clean (10$\bar{1}$0) facet of AlN, ordered monolayer of the thiol C6H5F9S (R-SH → RS* + H*, R = 1H,1H,2H,2H-perfluorohexyl, H* on a surface anion), coverage 2.59 molecules nm⁻², 2 per surface cell by rev-vdW-DF2 (remark: this kind of calculation missed its lab check; such tilts were far too large) → mean tilt of the tails from the surface normal 56.5 degrees
monoclinic Ga$_2$O$_3$, Ta at the Ga position, gallium site having 6 oxygen neighbours, mean distance 2.00 Å, excess of spin-up over spin-down worth 0 μB at charge +2 and 1 μB at charge +1 by HISS (remark: such values missed their lab check) → relaxation energy (charge +2, from the geometry of charge +1) 1.16 eV, Huang Rhys factor (charge +2, from the geometry of charge +1) 22, effective phonon energy (charge +2, along the +2/+1 configuration coordinate) 47 meV, relaxation energy (charge +1, from the geometry of charge +2) 1.16 eV, Huang Rhys factor (charge +1, from the geometry of charge +2) 22, effective phonon energy (charge +1, along the +2/+1 configuration coordinate) 47 meV
2H-MoSe$_2$ (P63/mmc) substitutionally doped with germanium to 6.7×10²⁰ cm⁻³ (2.08% of the selenium sites), layered crystal in bulk form, neutral dopant superlattice, r2SCAN+rVV10 cell parameters of the undoped host, SOC excluded by r²SCAN on r²SCAN+rVV10 geometries (remark: not checked against measurements; one dopant per cell can't show mixed charge states) → number of free carriers per dopant in the host's bands 0.00
HCOOH(ad) → HCOO(ad) + H(ad) on Cp/Ir(111) (Cp precoverage 1.9 × 10¹⁴ cm⁻²), 1.61 nm² surface supercell by RPBE//rev-vdW-DF2 (remark: the layer has a lower arrangement that the search missed) → reverse activation barrier from the separately adsorbed products 0.64 eV
monoclinic ZrO$_2$, Mg at the Zr position paired with Y at the Zr position, charge 0, spin 1/2, about C1 symmetry, nucleus: Zr with 7 O at 2.06 to 2.32 Å, 2.32 Å from the atom with the most spin by DD-PBE0 on HSE06 geometries (remark: the sign means little, as η is near 1) → quadrupole coupling eQVzz/h of ⁹¹Zr -39.0 MHz
rhombohedral Bi$_2$Se$_3$, C at the Bi position by HSE06 + a hydrogenic model with r²SCAN's band mass (remark: spin-orbit coupling matters here, and is left out; this method missed its lab check) → transition level above valence band (+1/0) 0.84 eV, transition level below conduction band (+1/0) 0.00 eV
wurtzite-structure CaO with 4 of its Ca atoms replaced by Be, 16 formula units per cell, one special quasirandom structure, stress-free by DFT-LDA (remark: not checked against measurements; the wurtzite cell is probably only metastable; the wurtzite cell's phonons weren't tested) → energy relative to the rock-salt phase 91.5 meV per formula unit
(0001) surface of β-Si$_3$N$_4$ bearing 6.0 NH$_2$ and 6.0 NH per square nanometer, band of the bend of CH bonded to two C (the 3rd highest in wavenumber of 9 such; 2 modes per cell) at the reacting site after the step N-H* + SiPh(OMe)3 → N-SiPh(OMe)2* + MeOH, 1.5 nm² supercell by DFT (PBEsol) (remark: not checked against measurements; the product may have lower forms; rough, from few k-points) → infrared intensity (per cell, summed over both in-plane directions) 4.3 km/mol
HfO$_2$ (amorphous, F coverage 6.7 nm⁻²), band of the symmetric Hf-F stretch of F bonded to two Hf (one mode per cell), 1.2 nm² supercell by r²SCAN+rVV10 (remark: not checked against measurements; one small patch, and a learned potential made the glass) → infrared intensity (per cell, field normal to the surface) 5.8 km/mol
hafnon (HfSiO$_4$), Mn at the Hf position, charge +2, spin 5/2, about Cs symmetry, nucleus: O with 1 Si at 1.64 Å and 1 Hf at 2.15 Å, 2.83 Å from the atom with the most spin, mean of 2 alike by DD-PBE0 on HSE06 geometries → isotropic ¹⁷O hyperfine coupling a -12.4 MHz, axial ¹⁷O hyperfine coupling b (A∥ = a + 2b) -20.9 MHz, quadrupole coupling eQVzz/h of ¹⁷O -10.2 MHz, net spin on the atom (in its Voronoi cell) 0.643 electrons
rearranged configuration of a-SiO$_2$ with free surface OH after HF adsorption at 2.8 molecules/nm², removal of one surface atom as H2O(g), surface unit cell of 1.45 nm² by RPBE//r²SCAN+rVV10 (remark: not checked against measurements; a rebuilt layer, which a real surface needn't reach; an upper bound; one patch of a glass that a learned potential made) → removal energy (at the easiest site found, with any ligands taken from the surface) 0.33 eV
amorphous multicomponent oxide with In, Ga and Zn cations in a mole ratio of 3:1:2, O atom (bonded to 3 In; 3.27 Å from the defect) at an O vacancy with one H 3.3 Å away (charge -1; as H on metal; the missing O was bonded to 3 In and 1 Zn; the metals nearest to the vacant site are In at 1.7 Å, In at 2.1 Å, In at 2.5 Å, In at 2.7 Å and Zn at 3.7 Å) by HSE06 on r²SCAN geometries (remark: such values missed their lab check; a learned potential made the glass; it may ionize in a larger cell; metals trap two of the electrons, and in HSE06 such forms are almost never as stable as charge +1) → quadrupole coupling C_Q of ¹⁷O 4.50 MHz
amorphous multicomponent oxide with In, Ga and Zn cations in a mole ratio of 1:1:4, O vacancy with one H 2.3 Å away (charge 0; as H on metal; the missing O was bonded to 1 In and 3 Zn; the metals nearest to the vacant site are Zn at 1.7 Å, Zn at 1.8 Å, Zn at 1.8 Å, In at 2.3 Å and Ga at 3.6 Å) by LAK on r²SCAN geometries (remark: not checked against measurements; a learned potential made the glass; it may ionize in a larger cell; this form is never the stable one in HSE06) → standard deviation of the whole ESR pattern from In, Ga and H hyperfine splittings 11.3 mT, standard deviation of the whole ESR pattern from In, Ga and H hyperfine splittings (without the nucleus that adds most) 4.7 mT, participation ratio of the spin (as a share of a cell of about 160 atoms) 0.072
amorphous MgSiO3, one N2 molecule by r²SCAN on r²SCAN+rVV10 geometries (remark: not checked against measurements; a learned potential made the glass) → solution energy at the lowest site (from the free gas, negative if bound, median over 5 cells) 0.56 eV
the aqueous cleavage of the Si-O bond of Si(OSiH3)2(OH)-OH (a cluster model of SiO2) by acid hydrolysis with H3O⁺, 3 further explicit waters, etchant at 1 mol/L, associative path by LC-ωPBE-D3(BJ)/SMD//B3LYP-D4 (remark: this method missed its lab check; probably too high, as the hydronium must stay beside the bond) → Gibbs energy of the reactant complex relative to the separated reactants (25 °C) 36.8 kJ/mol, Gibbs energy of the first transition state relative to the separated reactants (Si-O forms, 25 °C) 72.5 kJ/mol, Gibbs energy of the intermediate relative to the separated reactants (adduct, 25 °C) 65.3 kJ/mol, Gibbs energy of the second transition state relative to the separated reactants (Si-O breaks, 25 °C) 69.8 kJ/mol, Gibbs energy of the product complex relative to the separated reactants (25 °C) 36.2 kJ/mol
h-BN (P63/mmc), Al on B's site next to Be on B's site, at the measured lattice, charge 0, spin 1/2, about C1 symmetry, nucleus: Al with 4 N at 1.75 to 2.03 Å, part of the defect, 1.79 Å from the atom with the most spin by DD-PBE0 on HSE06 geometries (remark: the isotropic part lacks core polarization) → isotropic ²⁷Al hyperfine coupling a -35.5 MHz, axial ²⁷Al hyperfine coupling b (A∥ = a + 2b) 4.94 MHz
amorphous multicomponent oxide with In, Ga and Zn cations in a mole ratio of 1:3:6, O atom (bonded to 1 In and 3 Zn; 3.54 Å from the defect) at an O vacancy holding two H (charge +2; as one H on metal and a hydroxyl; the missing O was bonded to 1 Ga and 3 Zn; nearest metals Ga at 1.6 Å, Zn at 2.1 Å, Zn at 2.1 Å, Zn at 2.6 Å and In at 3.4 Å) by HSE06 on r²SCAN geometries (remark: such values missed their lab check; a learned potential made the glass) → quadrupole coupling C_Q of ¹⁷O -2.66 MHz
Ru(0001) with 1 ML of H in fcc sites, C atom (in a molecule with no bond to the surface; bonded to H and 2 C; one of 5 alike) of intact adsorbed benzaldehyde, surface concentration Γ = 0.99 nm⁻² by r²SCAN ΔSCF on r²SCAN+rVV10 geometries (remark: not checked against measurements; a charge-transfer final state, so the main line may lie higher) → core-level C 1s binding-energy shift (relative to C bonded to H and 2 C in gaseous benzaldehyde, a mean over 5 such atoms, after adding the adsorbate-free surface's work function) -1.67 eV, final-state (screening) part of the C 1s shift (relative to C bonded to H and 2 C in gaseous benzaldehyde, a mean over 5 such atoms, after adding the adsorbate-free surface's work function) -1.92 eV
rutile SnO2 (P42/mnm), Zn on Sn's site next to Zn on Sn's site, charge -3, spin 1/2, about Cs symmetry, nucleus: Sn with 6 O at 2.00 to 2.10 Å, 2.1 Å from the atom with the most spin by DD-PBE0 on HSE06 geometries → net spin on the atom (in its Voronoi cell) -0.006 electrons
oxygen vacancy near the interface of silicon (001) with Al$_2$O$_3$, 5.3 Å from the lower Si(001) interface (interface 2) into the amorphous Al$_2$O$_3$, bonded to 3 Al atoms by HSE06 hybrid DFT (remark: one site in one model; includes a wider rearrangement of the stack; not converged with the cell's size; a lower structure may be missing; this method missed its lab check; includes rebonding) → mass-weighted displacement ΔQ between the charge states (+2/0) 15.2 amu^½ Å
H2F3⁻-induced splitting of the Si–N bond of the water-solvated silicon nitride cluster Si(OH)3-NHSi(OH)3, 3 additional explicit water molecules, 1 M etchant, associative mechanism by r²SCAN-D4/SMD//B3LYP-D4 (remark: this method missed its lab check; ωB97M-V's Si-N barriers are far below those from measured etch rates) → Gibbs energy barrier at 25 °C (largest rise from the reactants or any minimum reached first) 37.6 kJ/mol, log10 of the Eyring rate per bond in s⁻¹ (25 °C, 1 mol/L of etchant) 6.2
4H-SiC (P63mc), Al on Si's site next to interstitial F, on the hexagonal site of Si, net spin 0 μB at charge 0 and 1 μB at charge -1, in a metastable form at charge 0 by r2SCAN meta-GGA (remark: a lower electronic state was found; one charge is never the lowest (negative U); such values missed their lab check) → relaxation energy (charge 0, from the geometry of charge -1) 1.46 eV
P migration toward the Si/Ti-terminated (0001) face of Ti$_5$Si$_3$ from just beneath it, phosphorus at 2.1 atoms per nm², moving from its lowest energy minimum at depths of 2.15 to 4.3 Å to its lowest at depths up to 2.15 Å by BEEF-vdW on rescaled rev-vdW-DF2 geometries (remark: not checked against measurements) → overall barrier (without zero-point energy) 3.43 eV
gas-phase reaction MoO2Br2 + Si(OH)3(Si(OH)3) → MoO2(Si(OH)3)Br + SiBr(OH)3, second reactant: a molecular model of an oxygen vacancy, which is an Si-Si bond; surface modeled: silica by ωB97X-D3(BJ) (remark: a species has a lower, rearranged form) → reaction entropy at 298 K and 1 bar 23.3 J/(mol K), zero-point contribution to the reaction enthalpy -2.9 kJ/mol